DFT results

## Sc4Ir2Pd [#166]
DFT-r2SCAN results
shear modulus of elasticity: 50.2 GPa
Young's modulus: 133 GPa
Poisson's ratio (μ): 0.33
volumetric mass density: 8.44 g/cm³
bulk modulus under hydrostatic loading: 128 GPa
Ranganathan–Ostoja-Starzewski anisotropy index: 0.46

## KAm(SO4)2 [#2]
DFT-r2SCAN results
S–O nearest-neighbor distance: 1.46 angstrom
Am–O nearest-neighbor distance: 2.41 angstrom
K–O nearest-neighbor distance: 2.68 angstrom

## TlCuScSe3 [P21/m]
r2SCAN+rVV10 results
CIELAB lightness: 58
color coordinate a*: -4
colour coordinate b*: -7
CIELAB chroma C*: 8

## La4Pd2Ag5 [#10]
DFT-r2SCAN results
number of 5d electrons per lanthanum atom in filled states: 2.2
normalized first moment of the occupied La 5d projected density of states about E_F: -2.16 eV
number of 4f electrons per lanthanum atom in filled states: 0.2
normalized first moment of the occupied La 4f projected density of states about E_F: -2.33 eV
number of 4d electrons per palladium atom in filled states: 9.2
normalized first moment of the occupied Pd 4d projected density of states about E_F: -3.48 eV

## V4Mo3Ru [P4/mmm]
DFT-r2SCAN results
zz component of the V electric-field-gradient tensor in its principal axis system: 0.17 ×10²¹ V/m²
V-site field-gradient asymmetry parameter: 0.51
V NQCC (absolute value): 0.218 MHz
highest zero-field quadrupole resonance frequency of the V nuclei: 0.045 MHz
zz component of the Ru electric-field-gradient tensor in its principal axis system: 0.36 ×10²¹ V/m²
Ru-site field-gradient asymmetry parameter: 0.00

## La2Pd2Ge3 [#63]
DFT-r2SCAN results
zz component of the Pd electric-field-gradient tensor in its principal axis system: -1.69 ×10²¹ V/m²
Pd-site field-gradient asymmetry parameter: 0.66
Pd NQCC (absolute value): 27.0 MHz
highest zero-field quadrupole resonance frequency of the Pd nuclei: 7.55 MHz

## Sc9Ga3O2 [#164]
DFT-r2SCAN results
C11: 178 GPa
C12: 56.9 GPa
C13: 47.5 GPa
C33: 188 GPa
C44: 53.8 GPa
C14: -10.3 GPa

## orthorhombic lutetium chromite
DFT-HSE06 results
calculated band gap: 4.46 eV